Computed values

* ordered Hf0.5Zr0.5O2 (Pc), substitutional aluminum impurity at the hafnium site complexed with hydrogen at an interstitial site, polar orthorhombic phase, Hf and Zr in alternate (001) planes, charge -1, spin 1/2, about C1 symmetry, nucleus: Zr with 7 O at 2.06 to 2.48 Å, with the most spin: PBEsol on HSE06 geometries (remark: not checked against measurements; this charge is never the stable one) ⁹¹Zr quadrupole coupling constant CQ 41.8 MHz
* β-trisilicon tetranitride, iridium at an interstitial site, charge +2, spin 1/2, about Ci symmetry, nucleus: Si with 4 N at 1.71 to 1.76 Å, 3.51 Å from the atom with the most spin, mean of 2 alike: DD-PBE0 on HSE06 geometries (remark: the isotropic part lacks core polarization) isotropic hyperfine constant a(²⁹Si) 4.17 MHz, axial component b of the ²⁹Si hyperfine tensor (A∥ = a + 2b) -0.43 MHz
* AlN(10-10), with one NH2 on each top Al and one H on each top N, band of the Al-N stretch of NH2 bonded to Al and Hf (2 modes per cell) at the reacting site after the step N-H* + N-Hf(NH2)3* → (N)2Hf(NH2)2* + NH3 (earlier: HfCl4 binds at N-H and loses Cl as HCl, then NH3 replaces the grafted group's Cl with NH2, releasing HCl (three times)), 0.9 nm² cell: GGA-PBEsol (remark: the product may have lower forms) intensity-weighted mean harmonic frequency 614 cm^-1
* β-Ga2O3 (C2/m), Be on Ga's site next to Zr on Ga's site, in its lowest form at each charge: HSE06 (remark: the supercell may bias an open shell's anisotropy; not checked against measurements) minimum principal component of the elastic dipole tensor, charge state +1, Fermi level at the valence band maximum (positive for expansion) 0.4 eV, median eigenvalue of Pij for q = +1 and EF = Ev (positive = lattice expansion) 1.4 eV, maximum principal elastic dipole, charge +1, EF − E_VBM = 0 (positive for expansion) 4.5 eV